Calculated properties

crystal & case & functional & bromine–silicon bond length to the surface before the kick [Å] & q$_{Bader}$ of the kicked Br (before the kick) [e] \\
\hline
initially bare Si(100), with buckled dimers (p(2×2)), then modified (added Br: 5.1 per nm²) & recoil ejection of Br from the surface, kick along the outward normal to the Br atom, which has 1 Br-Si bond to the surface and is outermost, 1.18 nm² cell at 0 K & DFT (r2SCAN) & 2.23 & -0.65 \\